* Cu2HgGeSeS3 (Cm), (110) surface: r²SCAN surface energy 0.42 J/m2
* Ag2HgGeSe4 (I-42m): r²SCAN bulk modulus 49 GPa
* monoclinic Ti5BaO11 (P2_1/c, #14), Rb_Ba: r2SCAN, against HSE06's band edges defect's donor level, below the conduction-band bottom 3.06 eV, defect's acceptor level, above the valence-band top 1.22 eV, defect's deepest level, from the nearer band edge 1.22 eV
* orthorhombic WBi2O6 (Pca2_1, #29), (110) slab: HSE06, as a correction to r2SCAN+rVV10 ionisation energy by HSE06 6.94 eV, electron affinity by HSE06 at the most stable face 3.66 eV
* Fe4Co (I4/mmm): r2SCAN+rVV10 bulk modulus 198 GPa
* triclinic BaSrO4 (P1, #1), no spin: r2SCAN0 calculated band gap 6.06 eV
* tetragonal Sr2OSe (P4/nmm, #129): EOM-CCSD mean energy of the F centre's absorption band by EOM-CCSD 2.57 eV, photon energy of the lowest part of the F centre's band by EOM-CCSD 2.32 eV, splitting of the F centre's band by EOM-CCSD 0.77 eV
* Lu2CdSe4 (Fd-3m): DD-r2SCANH with spin-orbit coupling calculated band gap 1.75 eV
* rhombohedral AlGaAsP (R3m, #160): r²SCAN magnetic moment 0.00 μB/atom
* monoclinic Ni7CaGe12O32 (Cm, #8): r2SCAN+U volume 10.4 Å³/atom
* tetragonal In4Sb3Se (I-42m, #121), (102) slab: RPBE (remark: relaxed again to a volume 10% larger than its try's) adsorption energy of H by RPBE 0.30 eV
* tetragonal MgCu2SiS4 (I-42m, #121): r2SCAN+rVV10 magnetic moment 0.00 μB/atom
* tetragonal SnZnNa2S4 (I-4, #82): PBE0 calculated band gap 3.88 eV [observed: band gap 3.1 eV (tetragonal)]
* monoclinic Sr2O2F2 (C2/m, #12): HSE06 calculated least direct gap 5.31 eV, calculated band gap with spin-orbit coupling 5.01 eV
* trigonal MoSeS (P-3m1, #164): r2SCAN+D4 exfoliation energy 20.2 meV/Å², depth of a free layer's highest filled level below the vacuum's 5.833 eV, net moment of a free layer 0 μB per nm², calculated excess of a free layer's least direct gap over its band gap 0.05 eV, calculated excess of a free layer's band gap over the crystal's 0.72 eV
* Li2MgSi (P-43m): r²SCAN density 1.72 g/cm³, energy above competing phases 7 meV/atom, cohesive energy 2.66 eV/atom
* monoclinic CdAg2SiTeS3 (Cm, #8), (110) slab: r2SCAN+rVV10 surface energy 0.50 J/m2
* CsCl-type GaRh: r²SCAN root-mean-square Fermi velocity 7.08 10⁵ m/s, plasma frequency along a 5.32 eV, plasma frequency along b 5.32 eV, plasma frequency along c 5.32 eV
* orthorhombic IrNiSi2 (Pmc2_1, #26): r²SCAN formation energy -0.61 eV/atom
* trigonal Ta2Zn4O9 (P-3c1, #165), start: r²SCAN: GW (G₀W₀@r2SCAN) calculated band gap 5.23 eV
* Cr3GaC2 (P63/mmc), no spin: r²SCAN density 6.81 g/cm³, cohesive energy 4.67 eV/atom, states at Fermi level 1.044 per eV per atom
* tetragonal CdHg4Se5 (I-4m2, #119): HSE06+D3 magnetic moment 0.00 μB/atom
* tetragonal USc3N4 (I4/mmm, #139): r²SCAN elongation of the equilibrium shape 1.07, flatness of the equilibrium shape 1, mean surface energy of the equilibrium shape 1.26 J/m², formation energy of a 5 nm particle -1.823 eV per atom
* tetragonal Cu9YSi2 (I4_1/amd, #141): r²SCAN surface energy of the lowest termination of the easiest face 1.48 J/m², work function of the lowest termination of the easiest face 3.75 eV